First-principles data

When the gas-phase dissociative ionization e⁻ + SiF3(NEtMe) → SiF2(NEtMe) + F⁺ + 2 e⁻ is calculated with ωB97M-V//ωB97X-D3(BJ) (remark: not checked against measurements), the thermodynamic energy threshold E_thr at 0 K is 24.44 eV.
We ran r²SCAN-D4//ωB97X-D3(BJ) on the gas-phase dissociative ionization e⁻ + SiBr2I → SiBr2⁺ + I + 2 e⁻ (remark: not checked against measurements) and found that its thermodynamic energy threshold E_thr at 0 K is 10.72 eV.